Simulation summary

| Formula | Space group | System | Method | Remark | Result |
|---|---|---|---|---|---|
| monoclinic HfO2 | P21/c | In on Hf's site next to a vacancy of O, charge -2, spin 1/2, on the O site with 3 Hf at a mean 2.08 Å, about C1 symmetry, nucleus: Hf with 7 O at 2.05 to 2.23 Å, 3.42 Å from the atom with the most spin | DD-PBE0 on HSE06 geometries | - | spin density integrated over the atom's Voronoi cell 0.013 electrons |
| diamond cubic silicon | - | defect pair of an interstitial F atom and a substitutional Au atom, charge 0, spin 1, about Cs symmetry, nucleus: Si with 4 Si at 2.36 Å, 3.71 Å from the atom with the most spin, mean of 4 alike | HSE | the ground state is unsure | spin density integrated over the atom's Voronoi cell 0.023 electrons; s-projected spin magnetization within the atom's PAW sphere 0.002 electrons; spin-up minus spin-down p occupation in the atom's PAW sphere 0.008 electrons; d-projected spin magnetization within the atom's PAW sphere 0.001 electrons |